{"compound": "Ti2AlC", "space_group": "P63/mmc", "system": "interstitial Cd", "method": "optB86b-vdW on r²SCAN geometries", "remark": "not checked against measurements; it pushes an atom of Al off its site", "solution energy (against bulk Cd) [eV]": 1.50}
{"compound": "Hf1 N1", "space_group": "Fm3̄m", "system": "point defect Ge_Hf", "method": "optB86b-vdW on r²SCAN geometries", "remark": "not checked against measurements", "solution energy (against bulk Ge and bulk Hf) [eV]": 5.09}
{"compound": "interstitially incorporated Zn in amorphous W₃₆Si₁₄N₅₀", "system": "seeded in the largest open-volume sites and relaxed, site-averaged", "method": "RPBE on r²SCAN geometries", "remark": "not checked against measurements; a learned potential made the glass", "solution energy (against bulk Zn) [eV]": 0.64}
{"compound": "N1 W1", "space_group": "Pm3̄m", "system": "point defect Re_W, element-rich limits at μi = μi(pure element) or where a vacancy formation energy reaches zero, other compounds neglected", "method": "r2SCAN", "remark": "not checked against measurements", "solution energy (W-rich, Re from bulk Re) [eV]": 0.72, "solution energy (N-rich, Re from bulk Re) [eV]": -0.24}
{"compound": "N1 Ta1", "space_group": "P6̄2m", "system": "Br bound to the N vacancy, Br adjacent to 5 Ta and 6 N, including the cost of creating the vacancy, HBr as Br source with H₂ as by-product, elemental reservoir for the removed N", "method": "r2SCAN", "remark": "not checked against measurements", "solution energy (without zero-point energy) [eV]": 9.76, "solution energy (with zero-point energy) [eV]": 9.79}
{"compound": "IrO2", "space_group": "P42/mnm", "system": "Cr on Ir's site", "method": "r2SCAN", "remark": "not checked against measurements", "solution energy (against bulk Cr and bulk Ir) [eV]": -3.84}
{"compound": "an extra Ni atom in amorphous Si2N2O", "system": "charge -1, Fermi level at mid-gap, mean over cells' lowest sites", "method": "DD-PBE0 on r²SCAN geometries", "remark": "not checked against measurements; a learned potential made the glass; the guest binds to a flaw of the glass in some cells; this method may prefer other sites", "solution energy (against a free Ni atom) [eV]": -1.40}
{"compound": "TiTaN2", "space_group": "I41/amd", "system": "Zn on Ti's site, an ordered alloy", "method": "PBEsol on r²SCAN geometries", "remark": "not checked against measurements", "solution energy (against bulk Zn and bulk Ti) [eV]": 3.78}
{"compound": "interstitial Ag atom in amorphous hydrogenated silicon carbonitride, a-SiCN:H, containing 21 at.% H", "system": "net charge 0, mean of per-cell minimum-energy sites", "method": "r2SCAN", "remark": "not checked against measurements; the glass is a bond-switching model; charge or spin leaves the guest in some cells; the guest binds to a flaw of the glass in some cells; the glass settled further in some cells", "solution energy (against bulk Ag) [eV]": 1.41, "solution energy (against a free Ag atom) [eV]": -1.46}
{"compound": "NiSi2", "space_group": "Fm-3m", "system": "interstitial He, most stable site, He next to 8 Si and 6 Ni, He taken from He gas", "method": "r²SCAN+rVV10 on rescaled r²SCAN geometries", "remark": "not checked against measurements", "solution energy (without zero-point energy) [eV]": 1.72, "solution energy (with zero-point energy from r2SCAN) [eV]": 1.84}
{"compound": "interstitially incorporated Zn in amorphous La₂Si₂O₇", "system": "net charge 0, mean of per-cell minimum-energy sites", "method": "HSE06 on r²SCAN geometries", "remark": "not checked against measurements; a learned potential made the glass", "solution energy (against a free Zn atom) [eV]": 0.65}
{"compound": "C1 Mo2", "space_group": "Pbcn", "system": "point defect Clᵢ, most stable site, Cl next to 6 Mo and 3 C, host C displaced off the lattice sites, Cl taken from Cl₂ gas", "method": "PBEsol on rescaled r²SCAN geometries", "remark": "not checked against measurements; the lowest interstitial has a host atom off its site, which may take a high barrier to reach; in the undisturbed crystal it would dissolve less, bind to vacancies more strongly and perhaps move faster", "solution energy (without zero-point energy) [eV]": 4.74, "solution energy (with zero-point energy from r2SCAN) [eV]": 4.79}